With RPBE on r²SCAN geometries, we obtain for ruthenium impurity atoms dissolved in cobalt silicide CoSi2 in #225 (rich limits set by the pure elements or spontaneous vacancies, ignoring other compounds) (remark: the same calculation in r2SCAN missed its lab check; this route is in doubt) an equilibrium activation energy Q for diffusion via Co vacancies in the Co-rich limit, measured from its lowest-energy site of 5.15 eV and an activation energy for Co-vacancy-mediated diffusion at equilibrium under Si-rich conditions, referenced to the most stable site of 2.76 eV.